TaWCo₆ (space group P6̄m2) was studied in DFT (PBEsol), where its ΔEf equals -0.21 eV atom⁻¹.
Within MACE-MPA-0 (machine-learned potential), Ta₂RuN₃ (space group P6̄2m) is found to have a ΔEf of -0.72 eV atom⁻¹.